Simulation summary

La4Cd2Zn2SbP3O4 [Fmm2]
functional: MACE-MPA-0 (machine-learned potential)
bulk modulus B_0: 70 GPa

MgCuP [P-62m]
functional: PET-OMat-S (machine-learned potential)
ΔH_f: -0.4 eV atom⁻¹

Hf2Ni2Zn3 [C2/m], (100) face, thickness t = 8.2 Å
functional: HSE06
remark: doubtful: it includes the strain energy of another functional's geometry
γ_surf: 2.0 J/m^2

TiIrP [P-62m], (10-10) face, thickness t = 21.5 Å
functional: r2SCAN
theoretical energy gap: 0.0 eV